Computed values

barium strontium yttrium oxide (Ba2SrY4O9) [No. 146]; r2SCAN meta-GGA; formation energy: -3.48 eV/atom
iron rhodium boride (Fe2RhB) [No. 63]; r2SCAN meta-GGA; density: 8.54 g/cm³; energy above competing phases: 196 meV/atom; cohesive energy: 5.32 eV/atom; states at Fermi level: 0.49 per eV per atom
cesium iron oxide (CsFeO2) [No. 227]; r2SCAN+rVV10; volume: 18.9 Å³/atom
cesium manganese chromium fluoride (CsMnCrF6) [No. 74]; r2SCAN+U; volume: 16.3 Å³/atom
CsSnBr3 (cesium tin bromide) [No. 2]; r2SCAN meta-GGA; volume: 39.6 Å³/atom
tungsten rhenium boride (WReB8) [No. 47]; r2SCAN meta-GGA; magnetic moment: 0.00 μB/atom
Bi2Si2O5 [C2]; HSE06 hybrid DFT; calculated least direct gap: 1.36 eV
NCl3 (nitrogen trichloride) [No. 36]; r2SCAN+D4; volume: 24.2 Å³/atom
sodium iron oxide (Na3Fe6O10) [No. 8]; r2SCAN+U; formation energy: -1.67 eV/atom
Ag2 I1 Na1 S1 [No. 42]; HSE06 hybrid DFT; calculated least direct gap: 1.84 eV
manganese cobalt palladium antimonide (Mn2Co2PdSb) [No. 164]; r2SCAN meta-GGA; calculated band gap: 0.00 eV
NaNbSe2 [P63/mmc]; r2SCAN meta-GGA; formation energy: -1.18 eV/atom
YRuGa3 [Pm-3m]; r2SCAN meta-GGA; magnetic moment: 0.00 μB/atom
B8 I6 S3 Se12 [No. 11]; r2SCAN, of the electrons alone, at long wavelengths; refractive index: 2.255; birefringence: 0.802
potassium nickel vanadium selenide (KNiVSe3) [No. 63]; r2SCAN meta-GGA; volume: 22.3 Å³/atom
rubidium protactinium selenide (RbPaSe3) [No. 166]; r2SCAN+rVV10; volume: 34.6 Å³/atom